Computed values

When the gold bismuth arsenide AuBiAs in P2<sub>1</sub>3, cubic is calculated with r2SCAN meta-GGA, the a-axis lattice constant is 6.610 angstrom, the crystallographic density D<sub>x</sub> is 11.06 g/cc, the average nearest-neighbor distance is 2.683 angstrom and the shortest interatomic distance is 2.635 angstrom. When Si<sub>Ga</sub> in ordered Ca<sub>2</sub>AgIn<sub>0.5</sub>Ga<sub>0.5</sub> in R-3m, rhombohedral (1/4 substitution) is calculated with r2SCAN meta-GGA, the a-axis lattice constant is 5.251 angstrom, the unit cell dimension c is 25.73 angstrom, the doped-site bond distance d<sub>avg</sub>, averaged over the 8 nearest neighbours is 3.121 angstrom and the relative change in volume per atom is -0.418 %. We ran DFT (PBEsol) on Ta substituting for W (site 2 of 2) in TiW2NbO8 in Pmm2 (1 in 4) and found that its a-axis lattice constant is 4.040 angstrom, its cell parameter along the b axis is 6.246 angstrom, its doped-site bond distance d<sub>avg</sub>, averaged over the 5 nearest neighbours is 1.958 angstrom and its relative change in volume per atom is 0.401 %. We ran r2SCAN meta-GGA on Sn<sub>Y</sub> in yttrium indium selenide YInSe<sub>2</sub> in R-3m, rhombohedral (1/7 substitution) and found that its a-axis lattice constant is 4.164 angstrom, its unit cell dimension c is 22.61 angstrom, its doped-site bond distance d<sub>avg</sub>, averaged over the 6 nearest neighbours is 2.979 angstrom and its relative change in volume per atom is -1.071 %.